compound	symmetry	case	theory	remark	result
WMo	Cmmm	(010) surface, 18.0 Å film	PBE	-	surface energy 3.0 J/m²
hcp lanthanum	-	(101̄0) surface, 15.9 Å film	revPBE+D3(BJ)	doubtful: the k-mesh, or the interpolation on it, may be too coarse	density of states within about 0.2 eV of the Fermi level 1.601 states/eV per atom